Formula & Case & Method & Remark & Result \\
\hline
V_Ge near the GeO$_{2}$/Ge(001) interface & 2.1 Å into the Ge from interface 1, at a site bonded to 4 Ge & r2SCAN meta-GGA & one site in one model; one charge is only metastable; the defect moves or rebonds away from this site; includes a wider rearrangement of the stack; its rebonding leaves an atom further out short of a bond; not converged with the cell's size; the same calculation in HSE06 missed its lab check & transition level above valence band of Ge (-2/-4) 0.88 eV \\
interstitial H in the HfO$_{2}$/Ge(001) interface region & 0.2 Å into the Ge from interface 1, the upper (001) face of Ge against HfO2, bonded to 1 O at charge +1, bonded to 1 O at charge -1 & HSE06 hybrid DFT & one site in one model; one charge is only metastable; includes a wider rearrangement of the stack; the H stays a proton, with its electrons on the stack's own atoms; this method missed its lab check & transition level above valence band of Ge (+1/-1) 1.10 eV; transition level below conduction band of Ge (+1/-1) -0.44 eV; transition level above valence band of amorphous HfO2 (+1/-1) 2.99 eV; transition level below conduction band of amorphous HfO2 (+1/-1) 2.56 eV \\